Computed values

When CdCN3H6I3 in Cc is calculated with r2SCAN+rVV10 shifted to the HSE06 gap, the n∞ is 1.89, the electronic contribution to the dielectric constant is 3.55, the n at 589 nm is 1.95, the long-wavelength birefringence is 0.086, the birefringence (λ = 589 nm) is 0.092 and the Abbe's number is 20.
We ran r2SCAN shifted to the HSE06 gap on VNpBaO6 in P312 and found that its n∞ is 2.16, its electronic contribution to the dielectric constant is 4.66, its n at 589 nm is 2.31, its long-wavelength birefringence is 0.327, its birefringence (λ = 589 nm) is 0.472 and its lowest photon energy with direct absorption coefficient α_dir ≥ 1 μm⁻¹ is 2.59 eV.